Compound  Symmetry  Case  Method  Remark  Result
Ir3Pt (100)  I4/mmm  3.8 Å film  vdW-DF2  doubtful: it includes the strain energy of another functional's geometry  specific surface energy 2.08 J m⁻²
K3Na3Nb8P5O35  R32  F substituting for O (site 6 of 7), 1 in 35  TM  -  DOS near EF (about ±0.4 eV) 0.168 states/eV per atom
AgCdKSe2  P-1  -  GGA-PBEsol  -  unit-cell edge length a 5.662 Å; b lattice parameter 7.045 Å; c 7.282 Å
Cs2Se4TlV (100)  I-42m  12.7 Å film  vdW-DF2  doubtful: it includes the strain energy of another functional's geometry  specific surface energy 0.24 J m⁻²